Simulation summary

KV2H5 [C2/m]; r²SCAN; density ρ 2.42 g/cc; energy relative to competing phases 146 meV atom⁻¹; atomization energy per atom 2.91 eV per atom
RbNaFeO₃ [Cmcm]; r2SCAN+U; calculated E_g^dir 0.46 eV